First-principles data

PBEsol predicts that hexagonal Hf2OsIn3 (P63/mmc) has a bulk modulus of 142 GPa.
SevenNet-l3i5 (machine-learned potential) gives La2Rh4Si4ON (P4/mmm) (1 + 1 superlattice) a bulk modulus of 168 GPa.
SevenNet-0 (machine-learned potential) gives hexagonal Ti2AlO (P63/mmc) a bulk modulus of 137 GPa.
PET-OMat-S (machine-learned potential) gives orthorhombic CaCe3Se2S2 (Cmmm) (1/1 superlattice) a bulk modulus of 61 GPa.
PET-OMat-S (machine-learned potential) predicts that tetragonal SrMgCu2 (P4/mmm) has a bulk modulus of 43 GPa.
MACE-MPA-0 (machine-learned potential) gives monoclinic CrTi2HfN4 (Cm) a bulk modulus of 222 GPa.
MACE-MPA-0 (machine-learned potential) predicts that Ni4InSb (F-43m) has a bulk modulus of 127 GPa.
PET-OMat-S (machine-learned potential) predicts that SrNiCuAu (Pc) (2 + 2 superlattice) has a bulk modulus of 57 GPa.